Li$_2$Sr$_3$ in No. 136, after r2SCAN structural relaxation
functional: HSE06 + Boltzmann transport with a constant mean free path
remark: the same calculation in r2SCAN missed its lab check; the structure isn't fully relaxed; the mean Hall coefficient's sign depends on the scattering that is assumed
ordinary weak-field Hall coefficient at 295 K (negative if electron-like) (field along a): 9.11 ×10⁻¹⁰ m³/C
ordinary weak-field Hall coefficient at 295 K (negative if electron-like) (field along c): -9.60 ×10⁻¹⁰ m³/C
ordinary weak-field Hall coefficient at 295 K (negative if electron-like) (averaged over directions): 2.87 ×10⁻¹⁰ m³/C

RbC$_8$ in No. 70, crystal structure from r²SCAN, cell edges a, b, c in order of increasing length
functional: r2SCAN + SOC + Boltzmann transport with a constant mean free path
remark: the same calculation in r2SCAN missed its lab check; so anisotropic that a polycrystal's value can lie far from the mean
ordinary weak-field Hall coefficient at 295 K (negative if electron-like) (field along a): -13.1 ×10⁻¹⁰ m³/C
ordinary weak-field Hall coefficient at 295 K (negative if electron-like) (field along b): 0.195 ×10⁻¹⁰ m³/C
ordinary weak-field Hall coefficient at 295 K (negative if electron-like) (field along c): 0.947 ×10⁻¹⁰ m³/C
ordinary weak-field Hall coefficient at 295 K (negative if electron-like) (averaged over directions): -3.99 ×10⁻¹⁰ m³/C

Nb3Si in I-4, r2SCAN structure
functional: LAK + Boltzmann transport with a constant mean free path
remark: the same calculation in r2SCAN missed its lab check; a component's sign depends on the scattering that is assumed
ordinary weak-field Hall coefficient at 295 K (negative if electron-like) (field along a): -0.479 ×10⁻¹⁰ m³/C
ordinary weak-field Hall coefficient at 295 K (negative if electron-like) (field along c): 0.247 ×10⁻¹⁰ m³/C
ordinary weak-field Hall coefficient at 295 K (negative if electron-like) (averaged over directions): -0.237 ×10⁻¹⁰ m³/C

breithauptite (NiSb)
functional: RPBE + Boltzmann transport with electron-phonon scattering
remark: the same calculation in r2SCAN missed its lab check on Hall coefficients for a constant mean free path
ordinary weak-field Hall coefficient at 295 K (negative if electron-like) (field along a): -0.187 ×10⁻¹⁰ m³/C
ordinary weak-field Hall coefficient at 295 K (negative if electron-like) (field along c): -1.72 ×10⁻¹⁰ m³/C
ordinary weak-field Hall coefficient at 295 K (negative if electron-like) (averaged over directions): -0.699 ×10⁻¹⁰ m³/C
phonon-limited Hall mobility at 295 K (from the means over directions): 6.5 cm²/(V s)

TaNiP2 in Pnma, r2SCAN structure, axes b < a < c
functional: HSE06 + Boltzmann transport with a constant mean free path
remark: the same calculation in r2SCAN missed its lab check
ordinary weak-field Hall coefficient at 295 K (negative if electron-like) (field along a): 12.2 ×10⁻¹⁰ m³/C
ordinary weak-field Hall coefficient at 295 K (negative if electron-like) (field along b): 4.13 ×10⁻¹⁰ m³/C
ordinary weak-field Hall coefficient at 295 K (negative if electron-like) (field along c): 1.69 ×10⁻¹⁰ m³/C
ordinary weak-field Hall coefficient at 295 K (negative if electron-like) (averaged over directions): 6.00 ×10⁻¹⁰ m³/C

HgTaS2 in R-3m, r2SCAN structure
functional: r2SCAN + SOC + Boltzmann transport with a constant relaxation time
remark: the same calculation in r2SCAN missed its lab check on Hall coefficients for a constant mean free path; without dispersion, so weakly bound layers or chains may lie too far apart; the lattice has imaginary phonons at 295 K in one or more functionals; so anisotropic that a polycrystal's value can lie far from the mean
ordinary weak-field Hall coefficient at 295 K (negative if electron-like) (field along a): -1.17 ×10⁻¹⁰ m³/C
ordinary weak-field Hall coefficient at 295 K (negative if electron-like) (field along c): -2.83 ×10⁻¹⁰ m³/C
ordinary weak-field Hall coefficient at 295 K (negative if electron-like) (averaged over directions): -1.73 ×10⁻¹⁰ m³/C

BaPdSi$_3$ in No. 107, after r2SCAN structural relaxation
functional: LAK + Boltzmann transport with a constant relaxation time
remark: the same calculation in r2SCAN missed its lab check on Hall coefficients for a constant mean free path
ordinary weak-field Hall coefficient at 295 K (negative if electron-like) (field along a): 1.85 ×10⁻¹⁰ m³/C
ordinary weak-field Hall coefficient at 295 K (negative if electron-like) (field along c): 2.56 ×10⁻¹⁰ m³/C
ordinary weak-field Hall coefficient at 295 K (negative if electron-like) (averaged over directions): 2.08 ×10⁻¹⁰ m³/C

PdTl$_2$ in No. 140, after r2SCAN structural relaxation
functional: r2SCAN + SOC + Boltzmann transport with a constant relaxation time
remark: the same calculation in r2SCAN missed its lab check on Hall coefficients for a constant mean free path; the mean Hall coefficient's sign depends on the scattering that is assumed
ordinary weak-field Hall coefficient at 295 K (negative if electron-like) (field along a): 1.71 ×10⁻¹⁰ m³/C
ordinary weak-field Hall coefficient at 295 K (negative if electron-like) (field along c): -0.671 ×10⁻¹⁰ m³/C
ordinary weak-field Hall coefficient at 295 K (negative if electron-like) (averaged over directions): 0.916 ×10⁻¹⁰ m³/C

ZrNiGa in No. 189, after r2SCAN structural relaxation
functional: PBEsol + Boltzmann transport with a constant relaxation time
remark: the same calculation in r2SCAN missed its lab check on Hall coefficients for a constant mean free path; so anisotropic that a polycrystal's value can lie far from the mean
ordinary weak-field Hall coefficient at 295 K (negative if electron-like) (field along a): -2.53 ×10⁻¹⁰ m³/C
ordinary weak-field Hall coefficient at 295 K (negative if electron-like) (field along c): 28.8 ×10⁻¹⁰ m³/C
ordinary weak-field Hall coefficient at 295 K (negative if electron-like) (averaged over directions): 7.93 ×10⁻¹⁰ m³/C

ThSi2-type BaGe$_2$, after r2SCAN structural relaxation
functional: r2SCAN + Boltzmann transport with a constant mean free path
remark: this method missed its lab check; the bands' parts of the mean Hall coefficient nearly cancel, so unequal scattering could change even its sign
ordinary weak-field Hall coefficient at 295 K (negative if electron-like) (field along a): 1.15 ×10⁻¹⁰ m³/C
ordinary weak-field Hall coefficient at 295 K (negative if electron-like) (field along c): 6.76 ×10⁻¹⁰ m³/C
ordinary weak-field Hall coefficient at 295 K (negative if electron-like) (averaged over directions): 3.02 ×10⁻¹⁰ m³/C

NbCoSi in Pnma, r2SCAN structure, axes b < a < c
functional: HSE06 + Boltzmann transport with a constant mean free path
remark: the same calculation in r2SCAN missed its lab check; the mean Hall coefficient's sign depends on the scattering that is assumed
ordinary weak-field Hall coefficient at 295 K (negative if electron-like) (field along a): -8.21 ×10⁻¹⁰ m³/C
ordinary weak-field Hall coefficient at 295 K (negative if electron-like) (field along b): 10.2 ×10⁻¹⁰ m³/C
ordinary weak-field Hall coefficient at 295 K (negative if electron-like) (field along c): 3.12 ×10⁻¹⁰ m³/C
ordinary weak-field Hall coefficient at 295 K (negative if electron-like) (averaged over directions): 1.71 ×10⁻¹⁰ m³/C

rutile TaO$_2$ in No. 136, after r2SCAN structural relaxation
functional: r2SCAN + SOC + Boltzmann transport with a constant mean free path
remark: the same calculation in r2SCAN missed its lab check; the lattice has imaginary phonons at 295 K in one or more functionals; so anisotropic that a polycrystal's value can lie far from the mean
ordinary weak-field Hall coefficient at 295 K (negative if electron-like) (field along a): -2.43 ×10⁻¹⁰ m³/C
ordinary weak-field Hall coefficient at 295 K (negative if electron-like) (field along c): -2.99 ×10⁻¹⁰ m³/C
ordinary weak-field Hall coefficient at 295 K (negative if electron-like) (averaged over directions): -2.62 ×10⁻¹⁰ m³/C